Calculated properties

We ran a calculation of effective masses (r2SCAN on HSE06's structure, without spin-orbit coupling) on trigonal CuYTe2 (P3m1) and found that its electron mass in the lightest direction is 0.48 mₑ, its electron mass in the heaviest direction is 1.35 mₑ, its density-of-states mass of the electrons is 1.77 mₑ, its electrons' distance to the next band at their edge is 1.76 eV, its electrons' least distance to the next band, among the states near their edge is 1.55 eV and its mean hole mass is 0.49 mₑ. We ran a learned potential, harmonic, on a structure that the potential relaxed and DFT didn't on hexagonal Ti3Sr3B2O12 (P-62m) and found that its lowest optical phonon at Γ (negative if imaginary) by a learned potential is -205 cm⁻¹, its highest phonon at Γ without the LO shift by a learned potential is 1400 cm⁻¹, its lowest phonon among the waves that double the cell (negative if imaginary) by a learned potential is -215 cm⁻¹, its most imaginary phonon (negative, or 0 if there is none) by a learned potential is -215 cm⁻¹ and its top of the phonon spectrum by a learned potential is 1449 cm⁻¹.